With r²SCAN+rVV10, we obtain for trigonal CrTiHfN<sub>3</sub> (P3m1) (+2.4% [0001] uniaxial strain) a calculated energy band gap of 0.00 eV.
Calculations on monoclinic ZrGe<sub>3</sub>O<sub>8</sub> (P2/c) (ordered P2/c structure with 25% unlike-atom pairs) with r²SCAN0 yield a calculated energy band gap of 5.74 eV.
With AM05, we obtain for trigonal ordered Na<sub>0.5</sub>Li<sub>2.5</sub>As (P3m1) a calculated energy band gap of 0.78 eV.
Calculations on tetragonal Hf<sub>2</sub>Rh (I4/mcm) (ε<sub>biax</sub> = -1% in the (100) plane) with DFT (r2SCAN) yield a calculated energy band gap of 0.00 eV. When unstrained Hf2Rh (Ti2Ni type, Fd-3m) is measured, the band gap is 0 eV (a metal, no gap).
Calculations on BaSrZr2O6 (Amm2) (+3% shear strain between [010] and [001]) with r²SCAN+rVV10 yield a calculated energy band gap of 3.88 eV.
With GW (G0W0 from PBE), we obtain for trigonal HfSiC<sub>2</sub> (P3m1) a calculated energy band gap of 1.26 eV.
With DFT-PBEsol, we obtain for Mg3WS6 (Fm-3m) a calculated energy band gap of 0.00 eV.
Calculations on tetragonal LaTiGe (P4/nmm) (using the YTiGe cell parameters) with DFT (r2SCAN) yield a calculated energy band gap of 0.00 eV.
Calculations on monoclinic ordered MoS<sub>1.25</sub>Se<sub>0.75</sub> (Pm) (ordered Pm structure with 50% unlike-atom pairs) with hybrid DFT (HSE06) yield a calculated energy band gap of 1.27 eV.
Calculations on orthorhombic lanthanum polyphosphate (C222<sub>1</sub>) with PBE0@PBE yield a calculated energy band gap of 8.38 eV.
Calculations on cubic Pb<sub>2</sub>SnTiO<sub>6</sub> (Fm-3m) (ε<sub>biax</sub> = -0.75% in the (001) plane) with r²SCAN0 yield a calculated energy band gap of 5.28 eV.
Calculations on orthorhombic TlSbSeTe (Pmm2) with r²SCAN+rVV10 yield a calculated energy band gap of 0.00 eV.